Ag4Pd5Pt (110) (P4/mmm, #123) (thickness t = 5.9 Å) was studied in HSE12s, where its calculated bandgap equals 0.00 eV.
In3B2PAs4 (010) (Imm2, #44) (thickness t = 7.6 Å) was studied in HSE06, where its electron work function equals 4.53 eV.
Within r2SCAN, Mo2WMn6Si3 (C2/m) is found to have a crystal density of 9.191 g/cm^3, a mean nearest-neighbor separation of 2.489 Å, a lattice parameter a of 8.185 Å, a b of 5.684 Å, a unit cell dimension c of 6.400 Å and an angle β between the conventional lattice vectors a and c of 106.6 °.
A neutral Tl vacancy in Li2TlI3 (P-4m2) (48-atom cell) was studied in PBEsol, where its total spin moment per cell equals 0.919 Bohr magnetons and its maximum spin magnetic moment on a single atom equals 0.044 Bohr magnetons.